Calculated properties

Formula & Space group & System & Theory & Result \\
\hline
Lu2Sc4TaO12 & No. 1 & - & HSE06 & atomic volume 11.9 Å³/atom \\
LuSc3S4F4 & No. 107 & +0.75% biaxial strain in the (110) plane & r2SCAN & lowest Γ-point phonon frequency excluding acoustic modes (imaginary reported as negative) 88.47 cm^-1 \\